## amorphous In-Ga-Zn oxide (In:Ga:Zn = 1:4:1), Ga atom (bonded to 4 O and 1 H; to 5 O without the defect; 1.82 Å from the defect) at an O vacancy holding two H (charge +2; as one H on metal and a hydroxyl; the missing O was bonded to 3 Ga and 1 Zn; nearest metals Ga at 1.8 Å, Ga at 2.0 Å, Ga at 2.4 Å, Zn at 2.7 Å and Ga at 3.5 Å)
DFT-r2SCAN results
remark: not checked against measurements; a learned potential made the glass; without the cell's charged background, about 0.2 eV higher per unit of positive charge; with the core hole its sign may differ
initial-state chemical shift of the Ga 1s binding energy from its mean in the defect-free film: 0.30 eV
initial-state Ga 1s core-level binding energy shift relative to the same atom in the defect-free structure: 0.71 eV

## an isolated pair of neutral La and Re atoms, lowest electronic state found, relative to the separate atoms
scalar-relativistic Hartree-Fock results
remark: not checked against measurements
interaction energy ΔE_int at 0.9 Å: 518.1 eV
interaction energy ΔE_int at 1 Å: 325.7 eV

## dimerized Ge(100)-(2×1) with one terminal Ge-H bond per dimer atom, etch step (*Ge)2(*GeH)Ge• + CCl4(g) → (*Ge)2(*GeH)GeCl + CCl3(g) (the dangling bond taking Cl from CCl4), 1.28 nm² surface cell
HSE06-D3(BJ)//r2SCAN+rVV10 results
remark: this method missed its lab check on barriers; semilocal DFT tends to lower or remove radicals' barriers
E(TS) − E(adsorbed reactants): 0.08 eV
E(TS) − E(separated reactants): -0.30 eV
activation energy of the reverse reaction starting from the adsorbed products: 0.94 eV
overall activation energy (maximum energy rise from any state to any later state, desorption included): 0.28 eV

## a-In–Ga–Zn–O with cation ratio In:Ga:Zn = 2:3:1, Ga atom (bonded to 5 O; to 6 O without the defect; 2.20 Å from the defect) at an O vacancy (charge 0; the missing O was bonded to 2 In and 2 Ga; nearest metals Ga at 1.6 Å, In at 2.0 Å, In at 2.2 Å, Ga at 2.2 Å and Zn at 3.5 Å)
HSE06 on r2SCAN geometries results
remark: such values missed their lab check; a learned potential made the glass
⁷¹Ga quadrupole coupling constant (C_Q): 18.3 MHz

## clean (-111)-oriented monoclinic HfO2 surface, surface Hf atom (bonded to 6 O, and to N of the adsorbate; 0.8 Å below the adsorbate-free surface's top heavy atom; one of 2 alike) beside intact adsorbed ZrCp(NMe2)3, surface coverage 0.76 nm⁻²
HSE06 ΔSCF on r2SCAN+rVV10 geometries results
remark: its lab check passed, but had no case like this; its calibration, in a metal, may not carry over; less sure for a transition metal in a compound
Hf 4f7/2 core ionization energy (relative to the vacuum level of the surface with no adsorbate, calibrated using one experimental peak): 21.31 eV

## clean (-111)-oriented monoclinic ZrO2 surface, C atom (bonded to 2 H, N and C; one of 3 alike) of intact adsorbed Zr(NEtMe)4, surface coverage 0.75 nm⁻²
PBEsol ΔSCF on r2SCAN+rVV10 geometries results
remark: not checked against measurements
core-level C 1s binding-energy shift relative to C bonded to 2 H, N and C in gaseous Zr(NEtMe)4: -0.48 eV

## aluminum and tungsten co-doped HfO2, antipolar orthorhombic phase (Pbca), at 6.25% and 3.12% of cation sites, respectively, fully relaxed Hf29Al2WO64 supercell, one special quasi-random structure
HSE06 on r2SCAN+rVV10 geometries results
remark: not checked against measurements
energy difference from the polar Pca2_1 phase, E − E(Pca2_1): 6.0 meV per formula unit

## bare a-Al2O3, P atom (bonded to 3 H, and to Al of the surface) of intact adsorbed PH3, surface coverage 0.90 nm⁻²
r2SCAN+rVV10 results
remark: one small patch, and a learned potential made the glass
min. P-H bond distance: 1.40 Å
longest P–H bond length: 1.41 Å
adsorbate–substrate bond distance d(P–Al): 2.59 Å
vertical distance above the highest heavy atom of the adsorbate-free surface: 0.8 Å

## [Ba(NO3)(OH)(H2O)7] in aqueous solution, roughly tricapped trigonal prismatic, singlet, ligand bound by 1 O; ligand, in any protonation state: nitrate
ωB97M-V/SMD//B3LYP-D4 with no outer waters results
intrinsic atomic orbital partial charge on barium: 1.83 e
net charge on the NO3 ligand from IAO population analysis: -0.91 e
average net charge per water ligand from IAO population analysis: -0.05 e
hydroxide ligand IAO charge: -0.58 e
most positive IAO partial charge among the hydrogen atoms: 0.425 e

## one Na atom on free-standing pristine monolayer 1H-WSe2, at 4% biaxial tension
RPBE on r2SCAN+rVV10 geometries results
remark: not checked against measurements
Eb for penetration through the sheet, from the landing site: 4.20 eV

## clean tantalum (110) surface, ordered monolayer of the alkyne C20H38 (R-C≡CH → RCC* + ½ H2, R = octadecyl), 3.72 molecules/nm², 2 per cell
rev-vdW-DF2 results
remark: this kind of calculation missed its lab check; such changes were mostly too negative
ΔΦ: -1.00 eV

## NbC (Fm-3m), silicon replacing carbon (Si(C)), element-rich limits at μi = μi(pure element) or where a vacancy formation energy reaches zero, other compounds neglected
DFT-r2SCAN results
remark: not checked against measurements
defect formation energy of dissolved Si, Nb-rich chemical potentials, bulk Si reference: 3.31 eV
defect formation energy of dissolved Si, C-rich chemical potentials, bulk Si reference: 3.37 eV

## amorphous Si2N2O terminated with 1.7 NH2, 3.4 OH and 3.4 NH groups per nm², etch step (*NH)2(*O)SiF + HF(g) + H2O(g) → (*NH)2SiF2 + *OH + H2O(g) (HF breaking the Si-O back bond, with H2O as the proton's relay), on the Si atom starting with Si–F (1.59 Å), Si–O (1.64 Å) and Si–N (1.69, 1.71 Å) bonds, rupture of the 1.64 Å bond, 1.18 nm² per cell
rev-vdW-DF2//r2SCAN+rVV10 results
remark: not checked against measurements; a proton is already shared or passed in the adsorbed state; one patch of a glass that a learned potential made; one site of one small amorphous model; the surface is metastable, as it has a lower form
co-adsorption energy of the two reactant molecules (negative if bound): -1.58 eV

## 4H-SiC (P6_3mc), complex formed by titanium replacing silicon and scandium replacing silicon (Ti(Si)–Sc(Si)), 4H polytype, charge 0, spin 1/2, on the quasi-cubic site of Si and the quasi-cubic site of Si, about C1 symmetry, nucleus: Ti with 4 C at 1.93 to 2.02 Å, part of the defect, 5.13 Å from the atom with the most spin
r2SCAN on HSE06 geometries results
remark: transition-metal guests' couplings missed their lab check; in a test radical the isotropic part was over 25% off the all-electron value
⁴⁷Ti isotropic hyperfine coupling constant: -0.22 MHz
⁴⁷Ti anisotropic hyperfine coupling b (A∥ = a + 2b): 0.03 MHz

## Rh(acac)(cod) adsorbed on Rh(111) precovered with 15.9 Zn per nm², 1.57 nm² cell, acac: acetylacetonate, cod: 1,5-cyclooctadiene
r2SCAN+rVV10//rev-vdW-DF2 results
remark: the same calculation in rev-vdW-DF2 missed its lab check on clean surfaces; the slab's lower magnetic state isn't used
binding energy to the surface (negative if bound): -1.04 eV

## palladium interstitial in amorphous Ru72B28, relaxed from the largest voids, site-averaged
RPBE on r2SCAN geometries results
remark: the same calculation in r2SCAN missed its lab check; a learned potential made the glass; single hops understate the barrier to diffusion
minimum migration energy for one hop: 1.78 eV

## wet-etch step in which HF in water breaks the Ti-O bond of the TiO2 cluster model Ti(OH)3-OTi(OH)3, with 1 additional explicit H₂O, etchant 1 mol/L, path beginning with the incoming ligand binding to the metal
PBE0-D3(BJ)/SMD//B3LYP-D4 results
remark: this method missed its lab check; in ωB97M-V/SMD it lies below a neighboring minimum, so is no barrier from that side; includes the metal's uptake of water; the metal may hold too few waters; forms with a further bridge, which can be much lower, were left out
Gibbs free energy of the first transition state (Ti-F bond formation and H transfer) relative to the separated reactants at 25 °C: 18.3 kJ/mol

## a single Au adatom on Ag(111) under 1.5% of biaxial compression
r2SCAN+rVV10 results
shortest adatom–Ag bond length at the global-minimum site: 2.69 Å
adatom z coordinate at its ground-state site, with the clean surface's topmost atom at z = 0: 2.09 Å
Bader charge at the lowest-energy site: -0.30 e
magnitude of the Hirshfeld atomic spin population N↑ − N↓ of the adatom at the minimum-energy site: 0.00 μB
ΔE_hcp-fcc: 0.009 eV

## Ti at the coincidence interface of Cu(111) with Al-terminated wurtzite AlN(0001), one solute atom per 0.72 nm², matched at 13:9 surface cells, rotated by 13.9°, AlN strained by -2.2% and -2.2%
DFT-PBEsol results
remark: the same calculation in r2SCAN missed its lab check; an idealized interface, with no sites tried inside the AlN; the conductor would break within itself first; includes a transfer of charge that parted faces wouldn't have
Rice-Wang embrittlement energy per solute atom, signed negative for embrittlers and positive for cohesion enhancers, solute ending up on the AlN fracture surface: 1.83 eV

## Si3H8_ads + Cl_ads → SiH3SiH2SiH2_ads + HCl_ads on the Si-terminated tetragonal WSi2(112) surface pre-covered by 8.0 chlorine atoms per square nanometre, surface cell area 1.24 nm²
optB88-vdW//rev-vdW-DF2 results
remark: not checked against measurements; the surface itself rearranges; the layer rearranges into a lower form than its reference; the layer has a lower arrangement that the search missed; may include a further rebuilding of the surface
ΔE_rxn (species adsorbed separately): 1.02 eV

## Ga3AlP4 (P-43m), tin replacing gallium (Sn(Ga)), ordered alloy, under the most favorable growth conditions for the defect, Δμ_Sn = 0 eV and Δμ_Ga = -0.94 eV relative to the elemental phases
r2SCAN with HSE06 band edges results
remark: not checked against measurements
defect formation energy at the valence band maximum (q = +1): -0.81 eV
formation energy for EF in the middle of the band gap: 0.34 eV

## TiSi (Pnma), interstitial sulfur (S(i)) diffusion, at the highest-energy transition state for diffusion along [010], S coordinated by 2 Si and 3 Ti
DFT-r2SCAN results
QTAIM atomic charge q(S): -1.53 e
S Bader volume: 17.3 Å^3

## AuAl2 (Fm-3m), bismuth replacing gold (Bi(Au)), element-rich limits at μi = μi(pure element) or where a vacancy formation energy reaches zero, other compounds neglected
RPBE on r2SCAN geometries results
remark: not checked against measurements
defect formation energy of dissolved Bi, Au-rich chemical potentials, bulk Bi reference: 2.86 eV
defect formation energy of dissolved Bi, Al-rich chemical potentials, bulk Bi reference: 1.61 eV

## zincblende SiGe, complex formed by a silicon monovacancy and boron replacing germanium (V(Si)–B(Ge)), ordered alloy, charge state +1, C_3v symmetry
HSE06 at r2SCAN's lattice results
mean bond length d_B–Si from the defect B to its 3 nearest Si atoms (64-atom host supercell, 1×1×1 k-mesh): 2.038 Å

## W (Pm-3n), calcium diffusing by the vacancy mechanism, occupying the W lattice site, associated with a missing W atom
optB86b-vdW on r2SCAN geometries results
remark: not checked against measurements
activation energy for migration in the [010] direction: 3.94 eV
upper bound on the barrier to 3D long-range migration, Em: 4.51 eV
highest transition-state energy among the impurity hops, referenced to the ground-state impurity–vacancy complex: 3.64 eV
solute–vacancy binding energy (positive = attractive): 1.93 eV

## a-In–Ga–Zn–O with cation ratio In:Ga:Zn = 1:3:6, Zn atom (bonded to 4 O at 1.89 to 2.12 Å), pristine structure from quench run 7
LAK on r2SCAN geometries results
remark: such values missed their lab check; a learned potential made the glass
⁶⁷Zn quadrupolar coupling constant C_Q: -22.3 MHz

## P6₃mc phase of GaN with 1.39% of its gallium atoms replaced by hafnium (6.1×10²⁰ cm⁻³), periodic dopants in the neutral charge state, lattice vectors of the r2SCAN-relaxed undoped host, spin-orbit effects omitted
LAK on r2SCAN geometries results
remark: the same calculation in HSE06 missed its lab check
computed band gap change of the undoped host at the same electron concentration in a jellium background: -0.010 eV
increase in the absorption threshold energy on adding the same number of electrons to the undoped host in jellium: 1.041 eV
optical mass of the pristine host at the same free-electron density with compensating jellium: 0.373 m_e
unscreened plasma energy ħω_p of the undoped host at the same electron density in jellium: 1.50 eV

## MoSi2 (I4/mmm), free-standing 2.94 nm thick (110) film, 13 atomic layers, with 5.6 O atoms/nm² adsorbed in an ordered layer on the top face
DFT-r2SCAN results
DOS(EF) normalised by the number of atoms in the conductor: 0.163 states/(eV atom)

## aqueous cleavage, by acid hydrolysis with H3O⁺, of the Ge-O bond of GeF3-OSi(OH)3 in a cluster model of germanium silicate, microsolvated by 3 extra waters, 1 mol/L etchant, associative route
B3LYP-D4/C-PCM results
remark: this method missed its lab check
G(top) − G(bottom) at 25 °C for the two points that set the ωB97M-V barrier: 20.4 kJ/mol

## Mg diffusion along the (10-11)[1-210] symmetric tilt grain boundary in hcp Ru
RPBE results
remark: the same calculation in r2SCAN missed its lab check
Mg–V pair migration energy along [1-210] (Ru sites): 1.88 eV
Mg–V pair migration energy along [10-1-2] (Ru sites): 2.52 eV

## a-In-Zn-O (cation ratio In:Zn = 1:5), O atom (bonded to 1 In and 3 Zn; 2.69 Å from the defect) at an O vacancy holding one H (charge -1; as H on metal; the missing O was bonded to 2 In and 1 Zn; nearest metals In at 1.7 Å, Zn at 1.8 Å, In at 2.6 Å, Zn at 2.8 Å and In at 3.0 Å)
HSE06 on r2SCAN geometries results
remark: such values missed their lab check; a learned potential made the glass; it may ionize in a larger cell; metals trap two of the electrons, and in HSE06 such forms are almost never as stable as charge +1
¹⁷O quadrupolar coupling constant C_Q: -2.99 MHz

## the gas-phase ligand exchange MoF5 + AlI3 → MoF4I + AlFI2
ωB97M-V//ωB97X-D3(BJ) results
remark: not checked against measurements
298 K reaction enthalpy: -37.1 kJ/mol
reaction Gibbs energy ΔrG at 100 °C and 1 bar: -39.6 kJ/mol
reaction Gibbs energy ΔrG at 200 °C and 1 bar: -40.9 kJ/mol
reaction Gibbs energy ΔrG at 300 °C and 1 bar: -42.4 kJ/mol
reaction Gibbs energy ΔrG at 400 °C and 1 bar: -44.0 kJ/mol